According to vdW-DF, VCuNi (space group P-6m2) (on the lattice of VPtNi) has a DOS near E_F (about ±0.2 eV) of 1.073 states/eV per atom and a Fermi velocity averaged over the Fermi surface of 2.566 10⁵ m/s.